Simulation summary

ωB97X-D3(BJ) predicts that gaseous SnBr3I⁺ (doublet, cation of: tribromoiodotin) has a Hirshfeld charge on the Sn atom of 0.51 e, a least positive Hirshfeld charge on one Br atom of 0.04 e, a most positive Hirshfeld charge on one Br atom of 0.09 e, a Hirshfeld charge on the I atom of 0.33 e, a Hirshfeld spin population on the Sn atom of 0.01 and a lowest Hirshfeld spin population on one Br atom of 0.00.

ωB97X-D3(BJ) predicts that gaseous SnOF2 (name: difluorooxotin) has a Hirshfeld charge on the Sn atom of 0.95 e, a Hirshfeld charge on the O atom of -0.43 e and a Hirshfeld charge on each F atom of -0.26 e.